First-principles data

Task: estimate the r²SCAN+rVV10 result for Ruddlesden-Popper Sr4Ti3O10 with 2 Sn for Ti in 2 formula units (lowest arrangement found, stress-free, space group Cmce) (remark: not checked against measurements; the Ruddlesden-Popper cell can't hold tilts that may lower it; functionals give different space groups).
Answer: largest displacement of O from its ideal site 0.48 Å